DFT results

IGZO (No. 10), Cr_{Ga}, cation-ordered structure, total magnetic moment 2 μB for q = +1 and 3 μB for q = 0 by r²SCAN + one-dimensional multiphonon theory with HSE06 coupling (remark: from an extrapolated curve; such values missed their lab check badly, and real capture can be far faster) -> σp (direct multiphonon, 300 K, q = 0) 1.4e-15 cm²